First-principles data

Within HSE03, the (001) surface of TaHf2Ge6 in C222, No. 21 (13.8 Å thick film) (remark: doubtful: it includes the strain energy of another functional's geometry) is found to have a surface energy σ of 1.7 J/m^2.
The (010) surface of MgPd2 in Pnma (8.2 Å film) was studied in PET-OMAD-S (machine-learned potential), where its surface energy σ equals 1.4 J/m^2.
The (100) surface of Au5Cu4Ga2 in C2/m (4.3 Å film) was studied in PBEsol, where its surface energy σ equals 1.3 J/m^2.
The (110) surface of half-Heusler PbPtHf (4.5 Å thick film) was studied in PBEsol, where its surface energy σ equals 1.5 J/m^2.
Within MS-PBEl, the (10-10) surface of AlSr in P63/mmc, No. 194 (11.6 Å thick film) (remark: doubtful: it includes the strain energy of another functional's geometry) is found to have a surface energy σ of 0.8 J/m^2.
Within r2SCAN+rVV10, the (11-20) surface of RuTaGe in P-6m2, No. 187 (10.6 Å thick film) (remark: doubtful: it includes the strain energy of another functional's geometry) is found to have a surface energy σ of 2.7 J/m^2.
Within HSE06, the (100) surface of Sn2Ag3Au4 in C2/m, No. 12 (13.1 Å thick film) (remark: doubtful: it includes the strain energy of another functional's geometry) is found to have a surface energy σ of 0.7 J/m^2.
Within HSE06, the (100) surface of Cd4ZnTe5 in I-4 (15.2 Å film) is found to have a surface energy σ of 0.5 J/m^2.
Within MACE-MPA-0 (machine-learned potential), the (10-11) surface of W3V4Ti2 in P-3m1, No. 164 (10.2 Å thick film) is found to have a surface energy σ of 2.6 J/m^2.
The (110) surface of KCsSiH6 in F-43m, No. 216 (8.6 Å thick film) was studied in HSE06, where its surface energy σ equals 0.2 J/m^2.
Within PBEsol, the (11-20) surface of Zn2Cd3Se2Te3 in R3m, No. 160 (8.7 Å thick film) is found to have a surface energy σ of 0.3 J/m^2.
Within HSE06, the (110) surface of AlMo in Fd-3m, No. 227 (8.7 Å thick film) (remark: doubtful: it includes the strain energy of another functional's geometry) is found to have a surface energy σ of 2.3 J/m^2.